* reaction Ir(CH2CHCHCH2)(Cp)* → Ir(Cp)* + CH2CHCHCH2* on Ir(111): rev-vdW-DF2 (remark: this method puts whole depositions too far uphill) reaction energy E_rxn, non-interacting separate adsorbates -3.13 eV